First-principles data

| Crystal | Space group | observed | Functional | Formation energy [eV/atom] |
|---|---|---|---|---|
| rock-salt GeTe | - | GeTe (R3m): formation enthalpy -32.64 kJ/mol (298 K) | rev-vdW-DF2 | -0.09 |
| AuInTe2 | No. 115 | - | DFT-r2SCAN | -0.29 |